Computed values

* La2N (P-3m1): r²SCAN+rVV10 formation energy -1.03 eV/atom
* MnSO4 (Cmcm): r²SCAN+U mean Bader charge (Mn) 1.65 e, mean Bader charge (S) 4.10 e, mean Bader charge (O) -1.44 e